(111) face of bare copper, ordered monolayer of the carboxylic acid C3H6O2 (R-COOH → RCOO* + ½ H2, R = ethyl); BEEF-vdW on rev-vdW-DF2 geometries (remark: not checked against measurements; a small difference, which magnifies errors); incremental reaction energy per added molecule (3.64 → 4.55 nm⁻², negative if exothermic) -0.8 eV; incremental reaction energy per added molecule (4.55 → 5.21 nm⁻², negative if exothermic) 0.3 eV